Calculated properties

At the r2SCAN level, monoclinic Co5Ni (C2/m) shows a bulk modulus of 215 GPa. At the r2SCAN level, orthorhombic WOsB2 (Amm2) shows a bulk modulus of 364 GPa. At the r²SCAN+U level, Sr6MnSc(BO3)6 (P-1) shows a bulk modulus of 93 GPa. At the r²SCAN+rVV10 level, tetragonal ZrTi3As2 (I4mm) shows a bulk modulus of 147 GPa. At the r²SCAN+U level, ZnCrF5 (C2/c) shows a bulk modulus of 63 GPa. At the r2SCAN level, monoclinic K4IrO4 (C2/m) shows a bulk modulus of 34 GPa. According to r2SCAN, tetragonal ScNiBC (P4/nmm) has a bulk modulus of 187 GPa. According to r2SCAN, Pt2InBi (P-6m2) has a bulk modulus of 126 GPa.